DFT results

Calculations on a surface Si atom (bonded to 3 Si, and to N of the adsorbate; 0.4 Å below the adsorbate-free surface's top heavy atom) beside the adsorbed product of the step Hf(NEtMe)4 → Hf(NEtMe)3* + NEtMe* on bare Si(100), with buckled dimers (p(2×2)) (coverage 0.85 per nm²) with HSE06 ΔSCF on r2SCAN+rVV10 geometries (remark: its lab check passed, but had no case like this; the product may have lower forms) yield a core-level Si 2p3/2 binding energy (from the vacuum level of the adsorbate-free surface, calibrated to one measured line) of 105.01 eV and a core-level Si 2p3/2 binding-energy shift (relative to the substrate's own line) of 0.72 eV.